First-principles data

Calculations on the gas-phase DEA reaction C2F5Cl + e⁻ → CF2ClCF2 + F⁻ (parent molecule: chloropentafluoroethane) with r²SCAN-D4//ωB97X-D3(BJ) (remark: not checked against measurements) yield an Eth (thermochemical, 0 K) of 1.84 eV.
With HSE06 ΔSCF on r²SCAN+rVV10 geometries, we obtain for a Ta atom (in Cl2Ta; bonded to 2 Cl, and to 3 O of the surface) of the adsorbed product of the step O-H* + (O)2TaCl3* → (O)3TaCl2* + HCl (earlier: TaCl5 binds at O-H and loses Cl as HCl, then the grafted group loses Cl as HCl to another O-H) on amorphous SiO2 with 4.1 OH per nm² (coverage 0.69 per nm²) (remark: not checked against measurements; one small patch, and a learned potential made the glass; the surface is metastable, as it has a lower form; the product may have lower forms; less sure for a transition metal in a compound) a Ta 4f7/2 BE shift from Ta with 5 bonded Cl neighbors in TaCl5 vapor of -0.50 eV.
Calculations on the band of the C-H stretch of CH3 bonded to O (mixed with the antisymmetric C-H stretch of CH3 bonded to O; one mode per cell) at the reacting site after the step N-H* + Hf(OMe)4 → N-Hf(OMe)3* + MeOH on β-Si3N4(0001) with 6.0 NH2 and 6.0 NH per nm² (1.5 nm² cell) with PBEsol (remark: the product may have lower forms) yield an average length of the stretching bonds of 1.111 Å.
With r²SCAN+rVV10, we obtain for TiCl4/GaN(10-10) with Ga–F capping on every top Ga and N–H capping on every top N (coverage 1.01 per nm², intact) (remark: at best metastable, as a reacted form is lower in r2SCAN+rVV10) a d_min(Ti_ads-F_surf) of 2.21 Å, a length of the shortest N-H···Cl H-bond, measured from the surface H atom to the acceptor of 2.42 Å and a largest Ti-Cl bond length change, adsorbed minus free molecule of 0.146 Å.
With optB88-vdW//rev-vdW-DF2, we obtain for the decomposition SiCl3I* → SiCl3* + I* over Si-terminated IrSi(011), indexed with b < a < c (remark: not checked against measurements) a ΔE of reaction with adsorbates at infinite separation of -1.66 eV.
Calculations on Cr(CO)6 on clean W(110) (coverage 0.88 per nm², intact) with rev-vdW-DF2 (remark: the same calculation in r2SCAN+rVV10 missed its lab check; at best metastable, as a reacted form is lower in r2SCAN+rVV10) yield a binding energy to the surface (negative if bound) of -4.48 eV.
Calculations on S at the Si position (S_{Si}) in 4H-silicon carbide (on the quasi-cubic site of Si, net spin 1 μB at charge +1 and 0 μB at charge 0) with r2SCAN (remark: the same atoms are lower as another defect) yield a mass-weighted displacement ΔQ between charge states +1 and 0 of 0.87 amu^½ Å and a largest atom displacement on changing charge state, +1/0 of 0.12 Å.
Calculations on gaseous Ga(OH)2 (name: dihydroxogallium) with ωB97M-V without VV10//ωB97X-D3(BJ) yield a dipole moment of 3.07 D.
With ωB97M-V/SMD//B3LYP-D4 with no outer waters, we obtain for the reaction of [Fe(H2O)6]³⁺ with C3H3N2⁻ in water to give [Fe(C3H4N2)(OH)(H2O)4]²⁺ and H2O (ligand, in any protonation state: pyrazole) (remark: this method missed its lab check; the method's mean absolute error on like measurements is 8.1 log units) a log10 of the stability constant at 25 °C of 29.4 and a standard reaction free energy ΔG° at 25 °C of -167.8 kJ/mol.
With RPBE, we obtain for a 3-atom Ru cluster on bare ZrN(100) (lowest form found, unreacted with the surface) (remark: the same calculation in r2SCAN+rVV10 missed its lab check; the program warned about an electronic state) a reaction energy for cluster(N) → cluster(N−1) + isolated adatom, all adsorbed of 0.70 eV.
Calculations on the N–vacancy complex (N_{O}–V_{Ga}) in β-gallium(III) oxide (charge -1, spin 1/2, on the Ga site with 4 O at a mean 1.84 Å and the O site with 3 Ga at a mean 1.87 Å, about C1 symmetry, nucleus: Ga with 5 O at 1.92 to 2.01 Å and 1 N at 2.12 Å, part of the defect, 2.12 Å from the atom with the most spin) with r²SCAN on HSE06 geometries (remark: this charge is never the stable one; the isotropic part lacks core polarization; in a test radical the isotropic part was over 25% off the all-electron value) yield a gallium-69 contact hyperfine constant of -58.1 MHz and a ⁶⁹Ga anisotropic hyperfine parameter b (A∥ = a + 2b) of -0.59 MHz.
With HSE06, we obtain for orthorhombic PtSi (Pnma) (remark: not checked against measurements; the lattice has imaginary phonons at 295 K in one or more functionals) an AFS (sum of spin-up and spin-down) of 18.1 Å⁻², a ⟨vF⟩ of 9.42 ×10⁵ m/s and an electronic density of states at the Fermi energy, N(EF) of 0.190 states/(eV atom).